Simulation summary

SrLa2AlC [P4/mmm] by DFT-r2SCAN -> D(E) averaged from about 0.2 eV below to about 0.2 eV above E_F 1.115 states/eV per atom, isotropically averaged Drude plasma energy 3.126 eV, free-carrier plasma energy in the ab plane 3.281 eV, intraband plasma energy for polarisation parallel to the c axis 2.792 eV, directionally averaged resistivity–mean free path product 16.77 10⁻¹⁶ Ω m², ab-plane ρ × λ 15.92 10⁻¹⁶ Ω m²
RhIn2 [Fm-3m] by DFT-r2SCAN (remark: doubtful) -> D(E) averaged from about 0.2 eV below to about 0.2 eV above E_F 0.492 states/eV per atom, ΔE (vs. I4/mcm phase) 17.20 meV per atom